Calculated properties

Hf₂ZrSnO₈ [P-42m] by Hartree-Fock → energy of mixing from Zr3SnO8 and Hf3SnO8 in the P-43m structure -1.064 meV/atom